Computed values

r²SCAN run on NiFe₃N₄ (P4̄3m) (remark: doubtful: two programs disagree under PBEsol) finished: refractive index at a wavelength of 589 nm = 2.659, optical extinction coefficient at a wavelength of 193 nm = 1.593
r²SCAN run on AlB2-type MgB2 (P6/mmm) (remark: doubtful) finished: refractive index at a wavelength of 589 nm = 1.009
PBEsol run on Ti3Fe4Ga (P4/mmm) (remark: doubtful: two programs disagree under PBEsol) finished: refractive index at a wavelength of 589 nm = 4.721, optical extinction coefficient at a wavelength of 589 nm = 3.957, optical extinction coefficient at a wavelength of 193 nm = 2.377
r²SCAN run on VZr₅C₆ (C2/m) (remark: doubtful: two programs disagree under PBEsol) finished: refractive index at a wavelength of 589 nm = 3.732, optical extinction coefficient at a wavelength of 589 nm = 2.229, optical extinction coefficient at a wavelength of 193 nm = 2.050